DFT results

monoclinic BiP in P21/m, at p = 0.5 GPa; BEEF-vdW; V/N: 28.0 Å³ per atom
rhombohedral Ti3CoS6 in R-3; MACE-MPA-0 (machine-learned potential); V/N: 16.7 Å³ per atom